Computed values

Q: What does r2SCAN with HSE06 band edges give for arsenic substituting for silicon (AsSi) in MgCdSi2P4 in I-4, no. 82 (2d site at (0, 0.5, 0.75))?
A: The emission width at 300 K (hole capture at charge 0) is 0.27 eV.

Task: estimate the r2SCAN with HSE06 band edges result for a barium-site vacancy (VBa) in BaZn2Si2O7 in Cmcm, no. 63 (remark: further charges may be stable).
Answer: emission width at 300 K (electron capture at charge -1) 0.78 eV

Q: What does r2SCAN with HSE06 band edges give for the hydrogen interstitial (H_i) in zinc-blende Ge0.5Si0.5 in F-43m, no. 216?
A: The emission width at 300 K (hole capture at charge 0) is 0.19 eV.

Q: What does r2SCAN with HSE06 band edges give for titanium on the aluminum site (TiAl) in MgAl2TiO6 in R3, no. 146 (position 3a, x/a = 0, y/b = 0, z/c = 0.21)?
A: The emission width at 300 K (hole capture at charge 0) is 0.58 eV.

Task: estimate the r2SCAN with HSE06 band edges result for nitrogen substituting for oxygen (NO) in theta-alumina in C2/m, no. 12 (4i site at (0.5, 0, 0.76)).
Answer: emission width at 300 K (hole capture at charge -1) 0.79 eV

Q: What does r2SCAN+rVV10 with HSE06 band edges give for Ag vacancy in K2AgAs3Se6 in P21/c (remark: further charges may be stable)?
A: The emission width at 300 K (electron capture at charge 0) is 0.40 eV.

Task: estimate the r2SCAN+rVV10 with HSE06 band edges result for F on S's site in Cd2ZnSe2S in Cmc21.
Answer: emission width at 300 K (hole capture at charge -1) 0.38 eV

Task: estimate the r2SCAN with HSE06 band edges result for promethium substituting for lanthanum (PmLa) in La5O2NS4 in C2/m, no. 12 (4i site at (0.08, 0, 0.59)).
Answer: emission width at 300 K (electron capture at charge +1) 0.44 eV

Q: What does r2SCAN+rVV10 with HSE06 band edges give for a fluorine-site vacancy (VF) in SnNbF7 in P2_1/m, no. 11 (atomic position 2e: 0.38, 0.25, 0.42) (remark: By its imaginary polar vibration the perfect crystal would distort at 0 K, and these numbers are for the undistorted form)?
A: The emission width at 300 K (hole capture at charge 0) is 0.73 eV.

Task: estimate the HSE06 result for iron substituting for gallium (FeGa) in wurtzite gallium nitride in P6_3mc, no. 186.
Answer: emission width at 300 K (hole capture at charge -1) 0.50 eV

Q: What does r2SCAN with HSE06 band edges give for Tb vacancy in Tb3CuSnS7 in P63?
A: The emission width at 300 K (electron capture at charge -2) is 0.35 eV.

Q: What does r2SCAN+rVV10 with HSE06 band edges give for fluorine substituting for sulfur (FS) in ordered GeSe0.5S0.5 in P2_1/m, no. 11 (remark: further charges may be stable)?
A: The emission width at 300 K (hole capture at charge -1) is 0.29 eV.

Task: estimate the r2SCAN+rVV10 with HSE06 band edges result for Sb on Te's site in In2MoO4(TeO3)2 in P21/c (site 4e at 0.19 0.19 0.47).
Answer: emission width at 300 K (electron capture at charge 0) 0.62 eV

Q: What does r2SCAN with HSE06 band edges give for yttrium on the rubidium site (YRb) in RbYO2 in R-3m, no. 166 (remark: further charges may be stable)?
A: The emission width at 300 K (hole capture at charge +1) is 0.64 eV.

Q: What does HSE06 give for a native aluminum interstitial (Al_i) in ordered Ga0.25Al1.75O3 in R-3, no. 148 (remark: further charges may be stable)?
A: The emission width at 300 K (hole capture at charge +2) is 1.00 eV.

Task: estimate the r2SCAN with HSE06 band edges result for lithium substituting for magnesium (LiMg) in corundum-type Mg4Ta2O9 (4d position, fractional coordinates 1/3, 2/3, 0.31).
Answer: emission width at 300 K (electron capture at charge 0) 0.79 eV

Task: estimate the r2SCAN+rVV10 with HSE06 band edges result for I vacancy in α-BeI2 in Ibam.
Answer: emission width at 300 K (hole capture at charge 0) 0.73 eV

Q: What does r2SCAN with HSE06 band edges give for barium on the lanthanum site (BaLa) in BaLa2O4 in Fd-3m, no. 227 (remark: further charges may be stable)?
A: The emission width at 300 K (electron capture at charge 0) is 0.55 eV.

Q: What does r2SCAN with HSE06 band edges give for Nb on Ti's site in LiNbO3-type MgTiO3 in R3c?
A: The emission width at 300 K (hole capture at charge 0) is 0.48 eV.

Q: What does r2SCAN with HSE06 band edges give for lanthanum substituting for strontium (LaSr) in strontium zinc tungstate in P2_1/c, no. 14 (remark: further charges may be stable; The perfect crystal gains by a distortion that a defect or a carrier set off in another calculation, so it is probably unstable at 0 K, and these numbers are for the undistorted form)?
A: The emission width at 300 K (hole capture at charge 0) is 0.65 eV.

Task: estimate the r2SCAN with HSE06 band edges result for Na on Si's site in 3C-SiC in F-43m (remark: further charges may be stable).
Answer: emission width at 300 K (hole capture at charge -1) 0.43 eV

Task: estimate the r2SCAN with HSE06 band edges result for interstitial O in Y2ZnO4 in C2/m.
Answer: emission width at 300 K (electron capture at charge -1) 0.67 eV

Q: What does r2SCAN with HSE06 band edges give for the lithium interstitial (Li_i) in orthorhombic-I zirconia in Pbca, no. 61 (remark: further charges may be stable)?
A: The emission width at 300 K (hole capture at charge 0) is 0.56 eV.

Task: estimate the r2SCAN+rVV10 with HSE06 band edges result for cobalt substituting for scandium (CoSc) in YScSe3 in C2/m, no. 12 (position 2a, x/a = 0, y/b = 0, z/c = 0).
Answer: emission width at 300 K (electron capture at charge 0) 0.35 eV